First-principles data

r²SCAN+rVV10 predicts that NiInHfTe3 (P21/m) has a nearest-neighbour Ni–Te distance of 2.54 Å, a nearest-neighbour Hf–Te distance of 2.80 Å and a nearest-neighbour In–Te distance of 3.23 Å.

r²SCAN+rVV10 predicts that Eu2SeBr2 (P-3m1) has a nearest-neighbour Eu–Br distance of 3.00 Å and a nearest-neighbour Eu–Se distance of 3.07 Å.

r²SCAN+rVV10 predicts that BaTeS$_{2}$ (Imm2) has a nearest-neighbour Te–S distance of 2.41 Å and a nearest-neighbour Ba–S distance of 3.18 Å.

DFT (r2SCAN) gives V$_{2}$FePd$_{6}$ (Fmmm) a nearest-neighbour V–Pd distance of 2.63 Å and a nearest-neighbour Fe–Pd distance of 2.67 Å.

DFT (r2SCAN) gives Co$_{2}$TiGa (Fm-3m) a nearest-neighbour Co–Ga distance of 2.52 Å and a nearest-neighbour Co–Ti distance of 2.52 Å.

r²SCAN+U predicts that RbNiPuBr$_{6}$ (P-31c) has a nearest-neighbour Ni–Br distance of 2.60 Å, a nearest-neighbour Pu–Br distance of 2.89 Å and a nearest-neighbour Rb–Br distance of 3.44 Å.

DFT (r2SCAN) gives Y$_{8}$CSe$_{4}$S$_{3}$ (R-3m) a nearest-neighbour Y–C distance of 2.53 Å, a nearest-neighbour Y–S distance of 2.72 Å and a nearest-neighbour Y–Se distance of 2.88 Å.

r²SCAN+rVV10 gives CuAuAl$_{2}$Te$_{4}$ (Pmn2$_{1}$) a nearest-neighbour Cu–Te distance of 2.55 Å, a nearest-neighbour Al–Te distance of 2.61 Å and a nearest-neighbour Au–Te distance of 2.68 Å.